Computed values

We ran r2SCAN with HSE06 band edges on niobium at the zirconium position in O8P2SrZr (space group P-1) and found that its zero phonon line (hole capture at charge 0) is 3.40 eV, its relaxation energy (hole capture at charge 0) is 1.01 eV, its mean phonon energy (hole capture at charge 0) is 88 meV, its lower bound on the Huang Rhys factor (hole capture at charge 0) is 11.5, its classical barrier to nonradiative capture (hole capture at charge 0) is 1.40 eV and its emission peak if radiative (hole capture at charge 0) is 2.38 eV.

When a substitutionally disordered alloy of GaxMo1−xP (x = 0.875) (space group F-43m) is calculated with r2SCAN, the mixing energy is 56.9 meV/atom, the interaction parameter is 1.040 eV per shared site, the net spin moment is 0.00 μB/atom, the density is 4.24 g/cm³ and the volume above Vegard's law is 0.7 %.

We ran r2SCAN+rVV10 with HSE06 band edges on Li on Mg's site in MgHgTe2 (space group I-42d) (in the growth that favours it most) and found that its formation energy with Fermi level in mid gap is 0.25 eV.

When the (010) surface of As2SeTeZr2 (space group Imm2) (top layer As, then Zr2TeSe) is calculated with r2SCAN, the tensile surface stress averaged over directions is 0.9 N/m.

When magnesium at the zinc position next to gallium at the zinc position in zinc oxide is calculated with HSE06, the binding energy (positive if they attract) (Fermi level at the valence band's top) is -0.01 eV, the binding energy (positive if they attract) (Fermi level at mid-gap) is -0.01 eV, the binding energy (positive if they attract) (Fermi level at the conduction band's bottom) is -0.01 eV and the binding energy (positive if they attract) (between neutral defects) is -0.01 eV.

When the (021) surface of MnAl4 (space group Cm) (ending in 2 Al over MnAl2) is calculated with r2SCAN, the work function is 4.25 eV.

We ran r2SCAN with HSE06 band edges on a boron-site vacancy in B2Ba2MgO6 (space group R-3m) (remark: further charges may be stable) and found that its emission width at 300 K (electron capture at charge -2) is 0.61 eV.

When the (0001) surface of Ge2LaMgPd2 (space group P-3m1) (top layer La, then Ge) is calculated with r2SCAN, the work function is 3.01 eV.